DFT results

| Compound | Space group | Case | Theory | Remark | Result |
|---|---|---|---|---|---|
| YAl | Pm-3m | - | DFT-r2SCAN | - | magnetization M 0.00 μB/atom |
| aluminum(100) on ceria(111) | - | - | r²SCAN+rVV10 | - | shortest film–substrate distance 1.81 Å; interface dipole potential -0.213 eV |
| ScNbGaC | P6̄m2, no. 187 | - | DFT-r2SCAN | - | bulk modulus B 140 GPa |
| P21/m V2O5(001) on R-3 ScCl3(0001) | - | - | r²SCAN+rVV10 | - | ideal work of separation 0.148 J m⁻²; shortest film–substrate distance 3.12 Å; interface dipole potential 0.0109 eV |
| iridium(001)/magnesium fluoride (101) (rutile structure) interface | - | - | r²SCAN+rVV10 | this method failed a lab check: a work of adhesion's change between two substrates | ideal work of separation 0.720 J m⁻²; work of adhesion (capped at twice the metal surface energy) 0.716 J m⁻²; θ_c 143 deg |
| neodymium oxide (0001)/barium peroxide (110) | - | - | r²SCAN+rVV10 with HSE06 band edges | 4f levels left out | valence band offset of the film with respect to the substrate -0.0959 eV; conduction band offset of the film with respect to the substrate 1.32 eV |
| RbC₉ | P6/mmm, no. 191 | - | DFT-r2SCAN | - | formation energy per atom -0.04 eV per atom |
| Fm-3m Au(110) on Fm-3m PbF2(111), fit 2 | - | - | r²SCAN+rVV10 with HSE06 band edges | this method failed a lab check: a barrier's change between two metals on one substrate | Schottky barrier Φ_n 2.56 eV; Schottky barrier Φ_p 2.87 eV |
| LiBaN | P6₃/mmc, no. 194 | - | DFT-r2SCAN | - | density 5.14 g/cm^3; E_hull (compound itself excluded from the hull) 194 meV atom⁻¹; cohesive energy E_c 3.16 eV per atom |
| P63/mmc WSe2(0001) on Cm AlGa3N4(010) [wurtzite (11-20)] | - | - | r²SCAN+rVV10 | - | ideal work of separation 0.381 J m⁻²; shortest film–substrate distance 3.10 Å; interface dipole potential -0.322 eV |
| magnesium iodide (0001) on tungsten disulfide (0001) | - | - | r²SCAN+rVV10 | - | ideal work of separation 0.225 J m⁻²; shortest film–substrate distance 3.68 Å; interface dipole potential -0.100 eV |
| tantalum dioxide (100) on rhombohedral alumina(0001) | - | - | r²SCAN+rVV10 | - | shortest film–substrate distance 1.83 Å; interface dipole potential 0.100 eV |
| P63mc AlN(11-20) on P41212 SiO2(101), fit 2 | - | - | r²SCAN+rVV10 | - | ideal work of separation 1.71 J m⁻²; shortest film–substrate distance 1.72 Å; interface dipole potential 0.486 eV |
| cubic Ti₂C | - | - | DFT-r2SCAN | - | calculated E_gap 0.00 eV |
| strontium fluoride (111) on barium trisulfide (101) | - | - | r²SCAN+rVV10 | - | ideal work of separation 0.361 J m⁻²; shortest film–substrate distance 2.62 Å; interface dipole potential -0.105 eV |
| Zn₂Cr₇SbSe₂S₆ | P3̄1m, no. 162 | (0001) slab | DFT-r2SCAN | - | E_surf 0.73 J m⁻² |